Computed values

Compound & System & Functional & Result \\
\hline
gaseous InOCl⁺ & doublet, cation of: chlorooxoindium & ωB97X-D3(BJ) & In–O interatomic distance 1.933 Å; In–Cl interatomic distance 2.190 Å; θ(Cl–In–O) 180 degrees \\
transition state in the aqueous cleavage of the In-O bond of [In(OH)3-OSi(OH)3]⁻ (a cluster model of a silicate of In) by acid hydrolysis with H3O⁺ & 3 further explicit waters, etchant at 1 mol/L, hydrolysis; at this point: In-O breaks & B3LYP-D4/C-PCM & In–O distance to the leaving group 3.168 Å; imaginary frequency magnitude 61 1/cm \\